First-principles data

Formula, Symmetry, Method, Shear modulus G [GPa], Young's modulus E [GPa]
Ba3O, No. 67, DFT-LDA, 5, 13
LaNb4O6, P4/mmm, r2SCAN meta-GGA, 115, 293
NiZn5Zr, No. 123, r2SCAN meta-GGA, 55, 142
GeLa2S, No. 141, r2SCAN+rVV10, 41, 104